Ni(CH₂CHCH₂)* ⟶ Ni* + CH₂CHCH₂* dissociation on the mixed Al/Ni-terminated (110) facet of NiAl / RPBE//rev-vdW-DF2 / forward barrier Ea,fwd, referenced to the adsorbed reactant 1.56 eV
conversion of the ring species cyclo[C(CH₃)(NCH₃)N(CH₃)SiH]* to cyclo[C(CH₃)(NCH₃)N(CH₃)Si]* with release of H* onto Ir(111) / rev-vdW-DF2 (remark: this method missed its lab check; a bond is so stretched that an adsorbate may be little more than its pieces) / forward barrier Ea,fwd, referenced to the adsorbed reactant 0.45 eV
breakdown of CH₃C(C)C(CC)CHCHCC already adsorbed on ruthenium (0001) into CH₃C(C)C(C)CHCHCC* and adsorbed C / r²SCAN+rVV10//rev-vdW-DF2 (remark: the same calculation in rev-vdW-DF2 missed its lab check) / forward barrier Ea,fwd, referenced to the adsorbed reactant 1.18 eV
CO₂(ads) → CO(ads) + O(ads) on Si-terminated tetragonal WSi₂(112) / optB88-vdW//rev-vdW-DF2 (remark: the same calculation in rev-vdW-DF2 missed its lab check) / forward barrier Ea,fwd, referenced to the adsorbed reactant 0.59 eV / apparent activation barrier, referenced to the gas-phase reactant -0.37 eV
scission of surface-bound Al(CH₃)₃ into surface-bound Al(CH₃)₂ and CH₃ on the Al/Rh termination of RhAl(110) / optB88-vdW//rev-vdW-DF2 (remark: the same calculation in rev-vdW-DF2 missed its lab check) / forward barrier Ea,fwd, referenced to the adsorbed reactant 0.03 eV / apparent activation barrier, referenced to the gas-phase reactant -1.39 eV
the reaction Ru(acac)(CO)* → Ru(CO)* + acac* on Ru/Si-terminated CsCl-type RuSi(110), acac: acetylacetonate / optB88-vdW//rev-vdW-DF2 (remark: the same calculation in rev-vdW-DF2 missed its lab check) / forward barrier Ea,fwd, referenced to the adsorbed reactant 0.97 eV
reaction Al(N(CH3)2)3* → Al(N(CH3)2)2* + N(CH3)2* on Al-terminated Al3Ta(110) / RPBE//rev-vdW-DF2 / forward barrier Ea,fwd, referenced to the adsorbed reactant 0.76 eV / apparent activation barrier, referenced to the gas-phase reactant -0.40 eV
reaction Si(CH3)3(N(CH3)2)* → Si(CH3)2(N(CH3)2)* + CH3* on W(110) / optB88-vdW//rev-vdW-DF2 (remark: the same calculation in rev-vdW-DF2 missed its lab check) / forward barrier Ea,fwd, referenced to the adsorbed reactant 0.72 eV / apparent activation barrier, referenced to the gas-phase reactant -0.45 eV